| Formula | Symmetry | Functional | Result | experimental value |
|---|---|---|---|---|
| InF3 (indium trifluoride) | Pm-3m, No. 221 | r2SCAN | ΔHf -2.79 eV per atom | InF3 (R-3c): formation enthalpy -1189.9 kJ/mol (298 K) |
| K2ZrS2F2 | C2/m | r2SCAN+rVV10 | average volume per atom 21.1 Å^3/atom | - |